wurtzite Al₀.₆₇Sc₀.₃₃N alloyed with Ca at 4.17% of the metal sites and O at 4.17% of the non-metal sites (stress-free, Al₃₀Sc₁₆Ca₂N₄₆O₂ SQS supercell, one configuration) was studied in PBEsol (remark: not checked against measurements), where its a equals 3.311 Å and its lattice constant c equals 4.920 Å.